{"compound": "non-crystalline In–Ga–Zn oxide with [In]:[Ga]:[Zn] = 3:2:1", "system": "In atom (neighbours O at 2.07, 2.12, 2.23, 2.39 and 2.39 Å; H at 1.77 Å; nearest metal In at 3.12 Å; 1.77 Å from the defect) at an O vacancy holding two H (charge 0; as two H on metals; the missing O was bonded to 3 In and 1 Ga; nearest metals In at 2.1 Å, Ga at 2.2 Å, In at 2.4 Å, In at 2.4 Å and Ga at 3.7 Å)", "method": "r²SCAN ΔSCF", "remark": "not checked against measurements; a learned potential made the glass", "In 3d chemical shift in binding energy, referenced to the average of all In sites in the defect-free film [eV]": -0.19}